{"compound": "amorphous Ga-Zn oxide (Ga:Zn = 5:1)", "system": "12 O atoms (those within 4 Å of the defect) at an O vacancy (charge +2; the missing O was bonded to 3 Ga; nearest metals Ga at 1.9 Å, Ga at 2.2 Å, Ga at 2.3 Å, Ga at 3.0 Å and Ga at 3.5 Å)", "method": "r2SCAN", "remark": "not checked against measurements; a learned potential made the glass; without the cell's charged background, about 0.2 eV higher per unit of positive charge", "average O 1s XPS binding-energy shift (initial-state approximation, referenced to the same atoms without the defect) [eV]": 0.20}
{"compound": "amorphous oxide of Ga and Zn in the atomic ratio 2:1", "system": "13 O atoms (those within 4 Å of the defect) at an O vacancy (charge 0; the missing O was bonded to 2 Ga and 1 Zn; nearest metals Ga at 1.5 Å, Ga at 1.6 Å, Zn at 2.4 Å, Zn at 3.1 Å and Ga at 3.2 Å)", "method": "r2SCAN", "remark": "not checked against measurements; a learned potential made the glass", "average O 1s XPS binding-energy shift (initial-state approximation, referenced to the same atoms without the defect) [eV]": -0.01}